| Compound | Space group | Theory | Remark | ΔEf [eV/atom] |
|---|---|---|---|---|
| Rb2PbSnCl6 | P4/m | PET-OMat-S (machine-learned potential) | - | -1.63 |
| Hg3ZnSe2Te2 | Cm | PET-OMAD-S (machine-learned potential) | - | -0.24 |
| W2MoSi6 | C222 | DFT (PBE) | doubtful: it includes the strain energy of another functional's geometry | -0.33 |
| BiSb3Se2Te4 | R3m | vdW-DF-cx | doubtful: it includes the strain energy of another functional's geometry | -0.21 |
| HfTiV2O8 | Pm | LAK | doubtful: it includes the strain energy of another functional's geometry | -3.08 |
| RuNiSi4 | C2/m | DFT (PBEsol) | - | -0.46 |
| In2Ga2AlP5 | R3m | PET-OMat-S+D3(BJ) (machine-learned potential) | - | -0.32 |
| Cd2Zn3S4Se | R3m | DFT-LDA | doubtful: it includes the strain energy of another functional's geometry | -0.67 |